First-principles data

1. rhombohedral sodium protactinium phosphide NaPa3P4 (R-3m, No. 166): r²SCAN shear modulus 39 GPa, Young's modulus 100 GPa